First-principles data

Formula	Space group	System	Method	Remark	Arrhenius activation energy at 300 °C of the net-transport (not tracer) diffusivity of Lu (along c) [eV]	Log10 of the net-transport (not tracer) diffusivity of Lu in cm²/s at 100 °C (along c)	Log10 of the net-transport (not tracer) diffusivity of Lu in cm²/s at 300 °C (along c)	Log10 of the net-transport (not tracer) diffusivity of Lu in cm²/s at 400 °C (along c)	Prefactor of the net-transport (not tracer) diffusivity of Lu (along c) [cm²/s]	Activation volume of the net-transport (not tracer) diffusivity of Lu (along c) [atomic volumes]
orthorhombic lutetium monosilicide (LuSi)	Cmcm, no. 63	0.2 at% Si above stoichiometry	r²SCAN + transition-state theory with r²SCAN vibrations	this method missed its lab check on diffusion in compounds; a lower path may exist	2.13	-34.4	-24.4	-21.6	2e-06	1.18